Calculated properties

r²SCAN predicts that the (110) surface plane of iron monoboride [No. 141] (t_film = 6.2 Å) (remark: doubtful: it includes the strain energy of another functional's geometry) has a surface energy of 2.1 J/m².

GGA-PBEsol gives a (111)-oriented film of nickel (thickness ~10 Å, Co replacing the outermost Ni atoms) a density of states within about 0.2 eV of the Fermi level of 1.268 states/eV per atom, a spin polarisation near the Fermi level of -73.77 % and a largest spin moment on one atom of 1.776 μB.

r²SCAN predicts that a sheet of W2Mo2S7Se [Pm] (1 layer) (remark: doubtful) has an ionization potential of 5.8 eV.

r²SCAN gives GaAl2P2As [Imm2] (remark: doubtful) a mean electron mass of 0.34 electron masses.

SevenNet-l3i5 (machine-learned potential) predicts that Al2GaNb3N8 [Pm] has a shear modulus (Hill average) of 31.78 GPa, a Young's modulus (Hill average) of 88.46 GPa, a highest zone-centre vibration of the computed cell of 895.4 cm⁻¹, an energy of mixing from Ga3Nb3N8 and Al3Nb3N8 in the P-6 structure of 0.816 meV/atom, a Poisson's ratio (Hill average) of 0.392 and a longitudinal speed of sound in a polycrystal of 6.535 km/s.

r²SCAN predicts that a neutral Zn self-interstitial (Zn_{i}) in ScZnAlO4 [No. 160] (vs. pure elements, 28 atoms/cell) (remark: doubtful: it includes the strain energy of another functional's geometry) has a defect formation energy of 5.3 eV.

r²SCAN gives Zn3SSeTe [P3m1] a lattice constant a of 4.050 Å and a lattice constant c of 19.87 Å.

GGA-PBE predicts that the (111) surface plane of L12 Fe3Pt [No. 221] (t_film = 6.5 Å) has a surface energy of 1.9 J/m².

optB88-vdW predicts that a 2D form of WMoSe4 [No. 51] (N = 4 layers) has an ionization potential of 5.1 eV.

r2SCAN+D3(BJ) gives ScAgP2S6 [No. 163] a mean electron mass of 2.33 electron masses.

HSE predicts that a Fe dopant on a Cd site (Fe_{Cd}) in cadmium chromium sulfide [No. 141] (1 out of 4) (remark: doubtful) has a computed widest gap near the Fermi level of 1.962 eV. When undoped CdCr2S4 (spinel, Fd-3m) is measured, the optical gap is 1.6 eV (298 K).

GGA-PBEsol predicts that the (11-20) surface plane of AlBP2 [No. 156] (t_film = 13.9 Å) has a mean distance to the nearest neighbour of 2.057 Å, a distance between the film's outermost nuclei of 13.13 Å and a shortest distance between two atoms of 1.915 Å.